First-principles data

When YCuSnSe3 (space group Ama2) is calculated with SevenNet-l3i5 (machine-learned potential), the polycrystalline shear modulus in the Voigt-Reuss-Hill approximation is 15.32 GPa, the E<sub>VRH</sub> is 39.62 GPa, the maximum zone-centre phonon frequency ω<sub>max</sub> of the modelled cell is 185.8 cm-1, the isotropic Poisson ratio (VRH) is 0.293, the polycrystalline P-wave velocity is 3.031 km/s and the v<sub>t</sub> (polycrystal) is 1.639 km/s.